First-principles data

Formula  System  Method  Remark  Result
atomic H adsorbed on Si-terminated IrSi(011) (axes b < a < c) precovered with 15.3 Si per nm²  1.57 nm² cell  rev-vdW-DF2  the surface itself rearranges; the layer is metastable  d(H_ads–Si_surf), shortest 1.50 Å
atomic H adsorbed on Si-terminated C54-TiSi2(111) precovered with 5.9 I per nm²  slab area 1.36 × 10⁻¹⁴ cm² per cell  rev-vdW-DF2  the surface itself rearranges; the layer has a lower arrangement that the search missed  d(H_ads–Si_surf), shortest 1.51 Å
atomic H on TaSi2(10-12), Si termination, precovered by 11.8 Si per nm²  slab area 1.53 × 10⁻¹⁴ cm² per cell  rev-vdW-DF2  -  d(H_ads–Si_surf), shortest 1.50 Å
adsorbed H atom on the Si-terminated (112) surface of tetragonal MoSi2 carrying 1.8 preadsorbed C6H6 per nm²  slab area 1.65 × 10⁻¹⁴ cm² per cell  rev-vdW-DF2  an adsorbed state may be short-lived  d(H_ads–Si_surf), shortest 1.52 Å
GeH4 on clean β-Si3N4(0001)  0.67 intact molecules per nm²  r2SCAN+rVV10  the surface is metastable, as it has a lower form; at best metastable, as a reacted form is lower in r2SCAN+rVV10  length of the shortest adsorbate-to-surface H-Si bond 1.64 Å; maximum change in Ge–H bond length upon adsorption 0.117 Å